Computed values

Compound	Space group	Method	Result
calcium chromium fluoride CaCrF5	C2/c	r2SCAN+U	minimum Cr–F interatomic distance 1.88 angstrom; minimum Ca–F interatomic distance 2.20 angstrom
sodium lutetium palladium oxide NaLuPd6O8	Pm-3	r²SCAN	minimum Pd–O interatomic distance 2.03 angstrom; minimum Lu–O interatomic distance 2.37 angstrom; minimum Na–O interatomic distance 2.60 angstrom